Calculated properties

We ran r²SCAN on an In atom (bonded to 5 O and 1 H; to 6 O without the defect; 2.19 Å from the defect) at an O vacancy holding two H (charge +2; as one H on metal and a hydroxyl; the missing O was bonded to 2 In and 2 Ga; nearest metals Ga at 1.9 Å, In at 2.2 Å, In at 2.3 Å, Ga at 3.3 Å and Ga at 3.5 Å) in a-InGaO (In:Ga = 2:1) (remark: not checked against measurements; a learned potential made the glass; without the cell's charged background, about 0.2 eV higher per unit of positive charge; with the core hole its sign may differ) and found that its initial-state In 1s binding-energy shift (relative to its element's mean in the defect-free film) is 0.19 eV and its initial-state In 1s binding-energy shift (relative to the same atom without the defect) is 0.59 eV. We ran r²SCAN on an In atom (bonded to 5 O; 3.69 Å from the defect) at interstitial H (charge -1; as H on metal; nearest metals In at 1.8 Å, In at 1.9 Å, In at 2.9 Å, In at 3.2 Å and In at 3.3 Å) in a-InGaO (In:Ga = 3:1) (remark: not checked against measurements; a learned potential made the glass; usually not the lowest form at this charge; without the cell's charged background, about 0.2 eV higher per unit of positive charge; with the core hole its sign may differ) and found that its initial-state In 1s binding-energy shift (relative to its element's mean in the defect-free film) is -0.13 eV and its initial-state In 1s binding-energy shift (relative to the same atom without the defect) is -0.05 eV. When an In atom (bonded to 6 O; 2.72 Å from the defect) at interstitial H (charge +1; as a hydroxyl; nearest metals In at 2.5 Å, In at 2.6 Å, In at 2.7 Å, In at 2.8 Å and In at 3.0 Å) in amorphous In2O3 is calculated with r²SCAN (remark: not checked against measurements; a learned potential made the glass; without the cell's charged background, about 0.2 eV higher per unit of positive charge; with the core hole its sign may differ), the initial-state In 1s binding-energy shift (relative to its element's mean in the defect-free film) is -0.38 eV and the initial-state In 1s binding-energy shift (relative to the same atom without the defect) is -0.01 eV. When an In atom (bonded to 5 O; 3.42 Å from the defect) at an O vacancy with one H 2.7 Å away (charge -1; as H on metal; the missing O was bonded to 2 In and 2 Zn; the metals nearest to the vacant site are In at 1.7 Å, Zn at 1.9 Å, In at 2.0 Å, Zn at 2.7 Å and Ga at 3.6 Å) in amorphous phase of In-Ga-Zn-O with 5:1:6 cation stoichiometry is calculated with r²SCAN (remark: not checked against measurements; a learned potential made the glass; it may ionize in a larger cell; metals trap two of the electrons, and in HSE06 such forms are almost never as stable as charge +1; without the cell's charged background, about 0.2 eV higher per unit of positive charge; with the core hole its sign may differ), the initial-state In 1s binding-energy shift (relative to its element's mean in the defect-free film) is 0.33 eV and the initial-state In 1s binding-energy shift (relative to the same atom without the defect) is 0.02 eV. When an In atom (bonded to 6 O; 3.90 Å from the defect) at an O vacancy (charge 0; the missing O was bonded to 4 In; nearest metals In at 1.4 Å, In at 2.1 Å, In at 2.2 Å, In at 2.5 Å and In at 3.8 Å) in amorphous phase of In-Ga-Zn-O with 10:1:1 cation stoichiometry is calculated with r²SCAN (remark: not checked against measurements; a learned potential made the glass; it may ionize in a larger cell; with the core hole its sign may differ), the initial-state In 1s binding-energy shift (relative to its element's mean in the defect-free film) is -0.01 eV and the initial-state In 1s binding-energy shift (relative to the same atom without the defect) is 0.07 eV. When an In atom (bonded to 5 O; 3.89 Å from the defect) at an O vacancy with one H 2.1 Å away (charge -1; as H on metal; the missing O was bonded to 3 In; the metals nearest to the vacant site are In at 1.7 Å, In at 1.8 Å, In at 2.2 Å, In at 3.6 Å and In at 3.9 Å) in a-InZnO (In:Zn = 5:1) is calculated with r²SCAN (remark: not checked against measurements; a learned potential made the glass; the structure isn't a minimum in HSE06; metals trap two of the electrons, and in HSE06 such forms are almost never as stable as charge +1; without the cell's charged background, about 0.2 eV higher per unit of positive charge; with the core hole its sign may differ), the initial-state In 1s binding-energy shift (relative to its element's mean in the defect-free film) is -0.19 eV and the initial-state In 1s binding-energy shift (relative to the same atom without the defect) is 0.07 eV. When an In atom (bonded to 6 O; 3.73 Å from the defect) at an O vacancy holding two H (charge 0; as two H on metals; the missing O was bonded to 3 In and 1 Ga; nearest metals In at 2.1 Å, Ga at 2.2 Å, In at 2.4 Å, In at 2.4 Å and Ga at 3.7 Å) in amorphous In-Ga-Zn oxide (In:Ga:Zn = 3:2:1) is calculated with r²SCAN (remark: not checked against measurements; a learned potential made the glass; with the core hole its sign may differ), the initial-state In 1s binding-energy shift (relative to its element's mean in the defect-free film) is -0.26 eV and the initial-state In 1s binding-energy shift (relative to the same atom without the defect) is -0.09 eV. When an In atom (neighbours O at 2.10, 2.12, 2.20 and 2.28 Å; H at 1.79 Å; nearest metal Ga at 3.15 Å; 1.79 Å from the defect) at an O vacancy holding one H (charge -1; as H on metal; the missing O was bonded to 2 In and 2 Zn; nearest metals Zn at 1.7 Å, In at 1.8 Å, Zn at 2.0 Å, In at 2.4 Å and In at 3.5 Å) in amorphous phase of In-Ga-Zn-O with 2:1:3 cation stoichiometry is calculated with r²SCAN (remark: not checked against measurements; a learned potential made the glass; it may ionize in a larger cell; metals trap two of the electrons, and in HSE06 such forms are almost never as stable as charge +1; without the cell's charged background, about 0.2 eV higher per unit of positive charge; with the core hole its sign may differ), the initial-state In 1s binding-energy shift (relative to its element's mean in the defect-free film) is 0.10 eV and the initial-state In 1s binding-energy shift (relative to the same atom without the defect) is 0.03 eV.